Simulation summary

Task: estimate the DFT-r2SCAN result for the (111) face of CaCu6O8 (space group No. 225).
Answer: surface energy 0.67 J/m²

Task: estimate the r2SCAN+rVV10 result for the (0001) surface of Pd3Sn2S2 (space group R-3m).
Answer: surface energy 0.68 J/m²

Task: estimate the DFT-r2SCAN result for the (0001) surface of Li6Mn2ON2S (space group R3m) (remark: may be polar).
Answer: surface energy 0.50 J/m²

Task: estimate the DFT-PBEsol result for the (121) face of MnMoN (space group No. 31).
Answer: surface energy 2.29 J/m²